First-principles data

DFT-r2SCAN gives Ba4Al6O12Te (space group I-43m, cubic) a mean electron effective mass of 0.38 m_e.